DFT results

LuHBrI (space group P3m1) by optPBE-vdW (remark: doubtful: it includes the strain energy of another functional's geometry) => energy relative to the P-3m1 ordering with 10% unlike pairs 0.003 meV atom⁻¹